HSE06 ΔSCF on r2SCAN+rVV10 geometries predicts that an O atom (in C4H10AlO; bonded to C and Al, and to Hf of the surface) of reacted AlMe2(OiPr) (split into C4H10AlO (on Hf and O) and CH3 (on Hf)) on bare monoclinic HfO2(001) (coverage 0.95 per nm²) (remark: its lab check passed, but had no case like this; the surface is metastable, as it has a lower form; other products may be lower) has a core-level O 1s binding energy (from the vacuum level of the adsorbate-free surface, calibrated to one measured line) of 537.42 eV and a core-level O 1s binding-energy shift (relative to the substrate's own line) of 1.37 eV.

rev-vdW-DF2 gives the reaction H2* → 2 H* on Al-terminated Al3Ta(110) precovered with 10.0 C per nm² (1.4 nm² cell) (remark: the surface itself rearranges; counts from the reactant's rearranged layer; may include a further rebuilding of the surface; a lower path may have been missed) a H-H distance in the transition state (breaking bond) of 0.88 Å, a magnitude of the transition state's imaginary frequency (rigid slab) of 360 cm-1 and a zero-point correction to the forward barrier of 0.01 eV.

DFT-r2SCAN predicts that a Ga atom (bonded to 4 O; 2.93 Å from the defect) at an O vacancy holding two H (charge +2; as one H on metal and a hydroxyl; the missing O was bonded to 1 In, 1 Ga and 2 Zn; nearest metals Zn at 1.9 Å, Zn at 2.0 Å, Ga at 2.2 Å, In at 2.4 Å and Ga at 3.5 Å) in amorphous phase of In-Ga-Zn-O with 1:4:1 cation stoichiometry (remark: such values missed their lab check; a learned potential made the glass; the structure isn't a minimum in HSE06) has a quadrupole coupling C_Q of ⁷¹Ga of 19.2 MHz and a field-gradient asymmetry η of 0.58.

RPBE ΔSCF on r2SCAN+rVV10 geometries gives a C atom (in CH2O; bonded to 2 H and O, and to Ir of the surface) of the adsorbed product of the step OMe* → H2C=O* + H* (earlier: OMe is adsorbed alone) on clean Ir(111) surface (coverage 0.98 × 10¹⁴ cm⁻²) (remark: not checked against measurements; the product may have lower forms) a core-level C 1s binding-energy shift (relative to C bonded to 3 H and O in gaseous MeOH, after adding the adsorbate-free surface's work function) of -2.68 eV.

DFT-r2SCAN predicts that zirconium diffusion via vacancies in vanadium nitride in No. 187 (replacing vanadium, with a vanadium-site vacancy as its partner) (remark: not checked against measurements; a structure wasn't relaxed in its final electronic state) has a solute-vacancy binding energy (positive if they attract) of 1.04 eV.

LAK on r2SCAN+rVV10 geometries gives 2H-MoSe2 (space group P63/mmc) with V replacing 4.17% of the Mo atoms (6.7×10²⁰ cm⁻³) (bulk layered material, ordered neutral dopants, lattice constants fixed at pristine r2SCAN+rVV10 values, SOC neglected) (remark: not checked against measurements) a shift of the valence band edge on doping (aligned at the host's cores) of 0.084 eV, a spectral weight kept by the valence band edge of 96 %, a share of the valence band edge on V of 5.9 %, a shift of the conduction band edge on doping (aligned at the host's cores) of 0.039 eV, a spectral weight kept by the conduction band edge of 99 % and a share of the conduction band edge on V of 1.5 %.

rev-vdW-DF2 gives gaseous Hf(C8H13O3)2(OiPr)2 (C8H13O3 has SMILES CC([O-])=CC(=O)OC(C)(C)C) (from the solid, SG C2/c, 2 formula units in the primitive cell) a lowest harmonic wavenumber of 14 cm-1.

RPBE gives diffusion of the pair of substitutional Cl and a vacancy on N sites along the Σ3 (111)[1-10] symmetric tilt grain boundary in rock-salt TiN (remark: not checked against measurements) a segregation energy from the same defect in bulk TiN (negative if bound) of -0.42 eV.

LAK on r2SCAN geometries gives a Ga atom (neighbours O at 1.85, 1.86, 1.87 and 1.92 Å; nearest metal Zn at 2.81 Å; 4.06 Å from the defect) at an O vacancy with one H 4.3 Å away (charge 0; as H on metal; the missing O was bonded to 2 In and 2 Zn; the metals nearest to the vacant site are Zn at 1.9 Å, In at 2.1 Å, Zn at 2.2 Å, Zn at 2.6 Å and Zn at 3.2 Å) in amorphous phase of In-Ga-Zn-O with 1:1:2 cation stoichiometry (remark: not checked against measurements; a learned potential made the glass; it may ionize in a larger cell; the isotropic part lacks core polarization; this form is never the stable one in HSE06) an isotropic ⁶⁹Ga hyperfine coupling of 117 MHz, a principal ⁶⁹Ga hyperfine value (smallest in size) of 113 MHz, a principal ⁶⁹Ga hyperfine value (middle in size) of 113 MHz and a principal ⁶⁹Ga hyperfine value (largest in size) of 124 MHz.

r2SCAN+rVV10 gives one N2 molecule in amorphous Na2Si2O5 (at one cell's bottleneck, in a ring of 3 Na, 3 Si and 6 O atoms, centred 1.04 Å from the nearest atom of the undisturbed glass, closest contact N to Na 2.43 Å, at the transition state) (remark: a learned potential made the glass; bonds of the glass change; a lower path may be missing) a Bader charge of the molecule of -0.10 e, a bond length in the molecule of 1.115 Å, a largest displacement of an atom of the glass of 1.73 Å and a strain energy of the glass of 0.99 eV.

r2SCAN+rVV10 predicts that a surface Ge atom (bonded to 3 Ge, and to N of the adsorbate; 0.3 Å below the adsorbate-free surface's top heavy atom) beside reacted Ta(NMe2)5 (split into C8H24N4Ta (on Ge) and C2H6N (on Ge)) on Ge(100)-p(2×2) (clean, buckled dimers) (coverage 0.78 × 10¹⁴ cm⁻²) (remark: other products may be lower) has a shortest bond length Ge-Ge of 2.47 Å, a longest bond length Ge-Ge of 2.58 Å and a bond length Ge-N (to the adsorbate) of 1.89 Å.

HISS gives Mg on Zr's site in monoclinic ZrO2 in P21/c (net spin 1 μB at charge +1 and 0 μB at charge 0) (remark: the same atoms are lower as another defect; the host itself traps this carrier about as well; this method missed its lab check) a transition level above valence band (+1/0) of 1.25 eV and a transition level below conduction band (+1/0) of 4.88 eV.

DFT-r2SCAN predicts that a Zn atom (bonded to 4 O; 2.83 Å from the defect) at interstitial H (charge -1; as a hydroxyl; nearest metals Zn at 2.5 Å, Ga at 2.5 Å, Zn at 2.6 Å, Ga at 2.7 Å and Zn at 2.8 Å) in a-GaZnO (Ga:Zn = 1:2) (remark: not checked against measurements; a learned potential made the glass; it may ionize in a larger cell; metals trap two of the electrons, and in HSE06 such forms are almost never as stable as charge +1; without the cell's charged background, about 0.2 eV higher per unit of positive charge; with the core hole its sign may differ) has an initial-state Zn 1s binding-energy shift (relative to its element's mean in the defect-free film) of 0.14 eV and an initial-state Zn 1s binding-energy shift (relative to the same atom without the defect) of -0.41 eV.

r2SCAN+rVV10 gives the ligand transfer F* + Zn(C2H5)2 → C2H5* + ZnF(C2H5), which hands C2H5 to a top Al atom (originally bonded to 5 F) on α-AlF3(01-12), five-coordinated site (1.92 nm² surface cell) (remark: not checked against measurements) an adsorption energy before reaction (negative if bound) of -1.43 eV, a reaction energy (from the separated reactants to the adsorbed products, before desorption) of -0.80 eV and a reaction energy (from the separated reactants to the separated products, in the surface's lowest form found) of 1.30 eV.

harmonic transition-state theory on RPBE//rev-vdW-DF2 predicts that the reaction Ni(CO)4* → Ni(CO)3* + CO* on Si-terminated NiSi2(111) precovered with 5.2 CH3 per nm² (surface cell area 1.15 nm²) (remark: may be too fast, as any rise to the separated fragments isn't counted; the reactant is unbound in this method, so this means little) has a log10 of the forward rate constant in s⁻¹ (200 °C) of -5.2, a log10 of the forward rate constant in s⁻¹ (300 °C) of -2.5 and a log10 of the forward rate constant in s⁻¹ (400 °C) of -0.5.

r2SCAN+rVV10//rev-vdW-DF2 predicts that the surface reaction Rh(CH2CHCH2)3_ads → Rh(CH2CHCH2)2_ads + CH2CHCH2_ads on Rh(111) with a H precoverage of 5.1 × 10¹⁴ atoms/cm² (surface cell area 1.57 nm²) (remark: the same calculation in rev-vdW-DF2 missed its lab check on clean surfaces' barriers; DFT didn't follow the whole path; the slab's lower magnetic state isn't used) has an energy of the transition state relative to the gas-phase reactant of -2.90 eV.

r2SCAN+rVV10 predicts that initially clean amorphous Al2O3 with 5.4 O atoms per nm² replaced by S (1.11 nm² surface cell) (remark: a rebuilt layer, which a real surface needn't reach; one patch of a glass that a learned potential made) has a shift of the vacuum level from the unmodified surface (against the potential deep in the slab) of 1.23 eV.

r2SCAN+rVV10 predicts that an N atom (bonded to C and N, and to 2 W of the surface) of intact adsorbed benzotriazole on clean W(110) surface (coverage 0.88 × 10¹⁴ cm⁻²) has a bond length N-C of 1.41 Å, a bond length N-N of 1.43 Å, a shortest bond length N-W (to the surface) of 2.20 Å, a longest bond length N-W (to the surface) of 2.28 Å and a height above the adsorbate-free surface's top heavy atom of 1.7 Å.

DD-r2SCAN gives B on Ga's site next to Li on Ga's site in wurtzite GaN in P63mc (net spin 1 μB at charge -1 and 0 μB at charge -2) a transition level above valence band (-1/-2) of 1.68 eV and a transition level below conduction band (-1/-2) of 2.01 eV.

DFT-HSE06 gives substitutional antimony on the magnesium site in ordered Mg0.25Zn0.75Se in No. 215 (ordered compound, μ_i set to the pure elements) (remark: not checked against measurements) a formation energy with Fermi level in mid gap of 3.84 eV, a most stable charge with Fermi level in mid gap of 1 e, a formation energy with Fermi level at valence band top (charge +3) of 1.75 eV, a formation energy with Fermi level at valence band top (charge +2) of 1.92 eV, a formation energy with Fermi level at valence band top (charge +1) of 2.52 eV and a formation energy with Fermi level at valence band top (charge 0) of 4.59 eV.

self-consistent HSE06 on r2SCAN+rVV10 geometries predicts that a ferroelectric orthorhombic (Pca2_1) Hf0.5Zr0.5O2 (001) film sandwiched between short-circuited LaO-terminated LaNiO3(001) electrodes (8 cation planes thick, ordered alloy, cubic perovskite LaNiO3 strained to fit the film, abrupt single-domain model, polarization counted from cubic fluorite) (remark: not checked against measurements; the electrode is strained by up to 6.2%; an electrode reconstructed; a hybrid is unreliable in the metal) has an out-of-plane electric field in the film (negative if it opposes the polarization) of -4.3 MV/cm.

PBEsol on HSE06 geometries gives the complex formed by substitutional gallium on the hafnium site and substitutional gallium on the hafnium site in ordered Hf0.5Zr0.5O2 in No. 7 (ferroelectric orthorhombic phase with alternating (001) planes of Hf and Zr, q = -1, S = 1/2, near-C1 symmetry) (remark: this charge is never the stable one) a net spin on all the Ga atoms of -0.01 electrons, a net spin on all the Hf atoms of 0.00 electrons, a net spin on all the O atoms of 1.01 electrons and a net spin on all the Zr atoms of -0.01 electrons.

PBE0-D3(BJ)/SMD//B3LYP-D4 gives the aqueous Si-O bond cleavage by the H3PO4 + H3O⁺ pair in the silylated oxide or low-k film cluster model Si(CH3)3-OSi(OH)3 (3 more waters included explicitly, 1 mol dm⁻³ etchant with its components already associated, proceeds directly with no adduct) (remark: this method missed its lab check) a log10 of the Eyring rate per bond in s⁻¹ (25 °C, 1 mol/L of preassociated etchant) of -6.2.

DFT-r2SCAN predicts that an O atom (bonded to 3 In and 1 Ga; 3.75 Å from the defect) at an O vacancy holding one H (charge +1; as H on metal; the missing O was bonded to 4 In; nearest metals In at 2.1 Å, In at 2.1 Å, In at 2.4 Å, In at 2.5 Å and Ga at 3.4 Å) in a-InGaO (In:Ga = 2:1) (remark: such values missed their lab check; a learned potential made the glass) has a quadrupole coupling C_Q of ¹⁷O of 2.03 MHz and a field-gradient asymmetry η of 0.71.